First-principles data

Crystal; Symmetry; Case; Theory; Remark; Surface formation energy [J/m2]; experiment
La2Rh3Cu(10-11); R-3m, No. 166; -; DFT (r2SCAN); -; 1.34; -
B20 PtGa(110); -; -; DFT (r2SCAN); -; 1.31; -
BaCoO2(110); Cmcm, No. 63; -; DFT (r2SCAN); -; 0.72; -
TmAgPb(21-31); P-62m, No. 189; -; DFT (r2SCAN); -; 1.02; -
silver selenide(011); Pnma, No. 62; -; DFT (r2SCAN); -; 0.38; -
Ta2W4Mo(21-37); R-3m, No. 166; -; DFT (r2SCAN); -; 3.57; -
βII-lithium zinc silicate(010); -; -; DFT (r2SCAN); -; 0.59; -
beta-Si3N4; P63/m; (10-10) surface; DFT (r2SCAN); may be polar; 2.83; Si3N4 (phase not stated): mean surface energy = 1.8 J/m² (clean powder)
Li2B(0001); P-3m1, No. 164; -; DFT (r2SCAN); -; 0.33; -
Ca16TiGe15N32(301); I-4, No. 82; -; DFT (r2SCAN); may be polar; 1.72; -
GdZn2(031); Imma, No. 74; -; DFT (r2SCAN); -; 1.17; -
AgCuSnTe3(102); P2_1/m, No. 11; -; r2SCAN+rVV10; -; 0.34; -
vanadyl selenite(101); P2_1/c, No. 14; -; DFT (r2SCAN); -; 0.26; -
C15 TaV2(210); Fd-3m, No. 227; -; DFT (r2SCAN); -; 2.99; -
Hf4N(111); Pm-3m, No. 221; -; DFT (r2SCAN); -; 2.04; -
HfTa4C5; I4/m; (310) surface; DFT (r2SCAN); -; 1.77; -
BaCu2GeS4; P3121; (10-11) surface; DFT (r2SCAN); may be polar; 0.57; -
Ge3Te2Se(11-20); P3m1, No. 156; -; r2SCAN+rVV10; -; 0.48; -
Gd2AgIn3(012); Pmm2, No. 25; -; DFT (r2SCAN); -; 1.04; -
Nd5Ni2Bi(102); I4/mcm, No. 140; -; DFT (r2SCAN); -; 0.88; -
CaNiIn2; Cmcm; (130) surface, no spin; DFT (r2SCAN); -; 0.86; -
Cr3GaN(001); P-4m2, No. 115; -; DFT (r2SCAN); -; 1.56; -
LaGeSe3(100); P2_1/c, No. 14; -; r2SCAN+rVV10; -; 0.51; -
magnesium fluoride(221); Pa-3, No. 205; -; DFT (r2SCAN); -; 0.84; -